Simulation summary

Q: What does HSE06 hybrid DFT give for a sheet of SnAs2Se4 (remark: doubtful: the step to a band edge, which was taken from another method's bands, may not hold here)?
A: The electron affinity is 5.1 eV.